Task: estimate the RPBE on r²SCAN geometries result for substitutional rhenium on an tungsten site in a-W$_{2}$N (averaged over sites) (remark: not checked against measurements; a learned potential made the glass; sites were chosen for an easy hop of the host's atom).
Answer: dopant–vacancy pair binding energy, adjacent W vacancy, positive if attractive 0.08 eV, E$_{m}$ into a neighbouring V_W 1.85 eV and E$_{a}$(vacancy hop) − E$_{a}$(W self-hop), from barrier difference minus vacancy binding 0.17 eV

Task: estimate the RPBE on r²SCAN geometries result for substitutional iridium on an tungsten site in a-Ni$_{55}$W$_{45}$ (averaged over sites) (remark: not checked against measurements; a learned potential made the glass; only 1 site gave a value; sites were chosen for an easy hop of the host's atom).
Answer: dopant–vacancy pair binding energy, adjacent W vacancy, positive if attractive 0.06 eV and E$_{m}$ into a neighbouring V_W 0.67 eV